Computed values

| Formula | System | Functional | Remark | Mean reaction energy (from zero up to this coverage) [eV] | Mean reaction energy (from 3.8 per nm² up to this coverage) [eV] |
|---|---|---|---|---|---|
| rearranged bare-surface C54-TiSi$_2$(001) with 5.1 F atoms per nm² adsorbed | reaction 1/2 F2(g) → F(surface), simulation cell with a 1.57 nm² cross-section parallel to the surface | RPBE//r2SCAN+rVV10 | not checked against measurements; a rebuilt layer, which a real surface needn't reach | -4.18 | -4.12 |